Computed values

ZnSeO3 in Pnma | DFT-r2SCAN | bulk modulus: 94 GPa
La2CoCrO6 in P21/c | r²SCAN+U | bulk modulus: 180 GPa
NaCaAlF₆·H₂O in No. 14 | DFT-r2SCAN | bulk modulus: 71 GPa
Sc₅Co₂Au in No. 140 | DFT-r2SCAN | bulk modulus: 84 GPa
SrMoO₂N in No. 123 | DFT-r2SCAN | bulk modulus: 212 GPa
Sr₃AgBiO₆ in No. 167 | DFT-r2SCAN | bulk modulus: 91 GPa
BaSi2As2 in P42mc | r²SCAN+rVV10 | bulk modulus: 59 GPa
Pt₈Zn in No. 139 | DFT-r2SCAN | bulk modulus: 258 GPa
LaRh₂Zn₉ in No. 141 | DFT-r2SCAN | bulk modulus: 107 GPa
C₁₃H₂₂N₂O in No. 2 | r²SCAN+rVV10 | bulk modulus: 12 GPa
Pd₅S₂ in No. 15 | DFT-r2SCAN | bulk modulus: 133 GPa
C₁₂H₈CoN₂O₆ in No. 15 | r²SCAN+rVV10 | bulk modulus: 25 GPa
HoSnGe in No. 63 | DFT-r2SCAN | bulk modulus: 73 GPa
Y2Sc2BiP in I4mm | DFT-r2SCAN | bulk modulus: 75 GPa
Sr₂CoGa₆ in No. 12 | DFT-r2SCAN | bulk modulus: 46 GPa
Ti₃NiIr₂In₂Ga in No. 38 | DFT-r2SCAN | bulk modulus: 168 GPa
NbCo₂B₄ in No. 71 | DFT-r2SCAN | bulk modulus: 304 GPa
CuZn₅ in No. 8 | DFT-r2SCAN | bulk modulus: 108 GPa
BaGaF₆ in No. 166 | DFT-r2SCAN | bulk modulus: 61 GPa
tau-manganese aluminum | DFT-r2SCAN | bulk modulus: 97 GPa
yttrium(III) selenide in No. 15 | r²SCAN+rVV10 | bulk modulus: 50 GPa
CrVO₃ in No. 148 | r²SCAN+U | bulk modulus: 229 GPa
Ba₂PdCuSn₄ in No. 38 | DFT-r2SCAN | bulk modulus: 54 GPa
BaSr₂Ca₁₀ in No. 69 | DFT-r2SCAN | bulk modulus: 14 GPa